First-principles data

LaPt₂Au₃ [P6/mmm], spin polarisation off by r2SCAN -> density 15.51 g/cm³, cohesive energy 4.89 eV/atom, states at Fermi level 0.217 per eV per atom
CaTiS2 [R-3m], double counting: fixed, kelvin: 600 by PBEsol+DMFT at 600 K with a fixed double counting, paramagnetic -> paramagnet's gap by DMFT 0.0 eV, mass enhancement by DMFT 2.1, electronic heat capacity coefficient γ by DMFT, per formula unit 12.8 mJ/(mol K²), paramagnet's largest lasting local moment along one axis by DMFT 0.9 μB, largest instantaneous local moment along one axis by DMFT 1.79 μB
MnFe₂TcO₆ [R3] by r²SCAN+U -> density 5.49 g/cm³
NaCu₂TiO₄ [I-42m] by r2SCAN -> density 4.77 g/cm³, energy above competing phases 93 meV/atom, cohesive energy 4.94 eV/atom, states at Fermi level 0.55 per eV per atom
KSb [P2₁/c] by r²SCAN+rVV10 -> shear modulus 8 GPa, Young's modulus 21 GPa
Ac2MgAg [Fm-3m] by r2SCAN -> net moment 0.00 μB per atom
TmBi₂O₄Br [P4/mmm] by r²SCAN+rVV10 -> density 9.01 g/cm³, energy above competing phases -67 meV/atom
KFePO₄ [I-4] by r²SCAN+rVV10 -> density 3.09 g/cm³, energy above competing phases 42 meV/atom, cohesive energy 5.15 eV/atom